An O atom (bonded to 3 In and 1 Zn; 2.66 Å from the defect) at an O vacancy holding one H (charge -1; as H on metal; the missing O was bonded to 3 In and 1 Zn; nearest metals In at 1.7 Å, Zn at 2.0 Å, In at 2.5 Å, In at 2.7 Å and In at 2.8 Å) in a-InGaZnO4 at a low density of 5.53 g/cm³ was studied in HSE06 on r2SCAN geometries (remark: such values missed their lab check; a learned potential made the glass; it may ionize in a larger cell; metals trap two of the electrons, and in HSE06 such forms are almost never as stable as charge +1; the sign means little, as η is near 1), where its ¹⁷O quadrupole coupling constant (C_Q) equals 2.63 MHz.